DFT results

DFT-r2SCAN predicts that Ti4PdCo (P2/m) has a unit-cell parameter a of 4.303 Å, a lattice constant b of 4.291 Å, a lattice parameter c of 5.356 Å, a density of 6.542 g/cm³, a ⟨dNN⟩ of 2.658 Å and an average distance from Co to its 12 nearest neighbors of 2.787 Å.
DFT-HSE06 predicts that HfZrSn2S8 (I-4m2) has a unit-cell parameter a of 8.383 Å and a lattice parameter c of 8.041 Å.
Experiment gives UAsS (P4/nmm) a = 3.878, c = 8.164 Å (PbFCl type, X-ray diffraction) and a density of 9.326 g/cm³ (PbFCl type, X-ray diffraction). DFT-PBEsol gives UAsS (P4/nmm) a unit-cell parameter a of 3.800 Å, a lattice parameter c of 7.929 Å, a density of 10.01 g/cm³, a ⟨dNN⟩ of 2.721 Å and a minimum interatomic distance of 2.687 Å.
DFT-r2SCAN gives a Hg-on-B substitution in c-BN (1/27 substitution) a unit-cell parameter a of 3.681 Å, a mean distance between the dopant and its 4 nearest neighbours of 1.968 Å and a ΔV/V (per-atom volumes) of 5.778 %.
DFT-r2SCAN gives Ti2Si3C5 (I-4m2) a unit-cell parameter a of 3.157 Å and a lattice parameter c of 22.91 Å.
DFT-r2SCAN predicts that a Se-on-Cu substitution (site 1 of 2) in kesterite-type Cu2ZnSnS4 (1/8 substitution) has a unit-cell parameter a of 5.487 Å, a lattice parameter c of 10.80 Å and a ΔV/V (per-atom volumes) of 2.459 %.
DFT-r2SCAN gives Lu2AuCu (Pmc21) a unit-cell parameter a of 4.506 Å, a lattice constant b of 5.396 Å, a lattice parameter c of 6.968 Å, a density of 11.97 g/cm³, a ⟨dNN⟩ of 2.825 Å and an average distance from Au to its 9 nearest neighbors of 2.904 Å.
DFT-r2SCAN predicts that a Ge-on-Al substitution in AgAlS2 (P3m1) (25% Ge doping) has a unit-cell parameter a of 3.551 Å, a lattice parameter c of 6.837 Å, a mean distance between the dopant and its 6 nearest neighbours of 2.512 Å and a ΔV/V (per-atom volumes) of 1.724 %.
DFT-PBEsol gives a (001) film of AuBiTe (thickness t ≈ 10 Å (ordered-cell indices)) a unit-cell parameter a of 6.879 Å, a lattice constant b of 6.879 Å, a ⟨dNN⟩ of 2.801 Å and an out-of-plane distance between the outermost atoms of 8.886 Å.
DFT-HSE06 gives KMgCuS2 (P-1) a unit-cell parameter a of 7.112 Å, a lattice constant b of 5.453 Å and a lattice parameter c of 6.505 Å.
DFT-r2SCAN gives a Zn-on-Mg substitution (site 3 of 3) in Mg5In (C2/m) (1/45 substitution) a unit-cell parameter a of 13.22 Å, a lattice constant b of 4.482 Å, a lattice parameter c of 4.500 Å, a mean distance between the dopant and its 12 nearest neighbours of 3.106 Å and a ΔV/V (per-atom volumes) of -0.807 %.
DFT-r2SCAN predicts that BaRu2Ge2 (Fddd) has a unit-cell parameter a of 6.482 Å, a lattice constant b of 10.57 Å, a lattice parameter c of 12.61 Å, a density of 7.453 g/cm³, a ⟨dNN⟩ of 2.605 Å and a minimum interatomic distance of 2.400 Å.